First-principles data

* Gd5Sb3 (P63/mcm): r²SCAN+rVV10 5p orbital population per Sb atom (occupied states) 3.7, mean energy of the filled antimony 5p states measured from the Fermi level -3.24 eV
* intermetallic LaCu3Zn2 (Cmmm, orthorhombic): r2SCAN 3d orbital population per Zn atom (occupied states) 10, mean energy of the filled zinc 3d states measured from the Fermi level -7.37 eV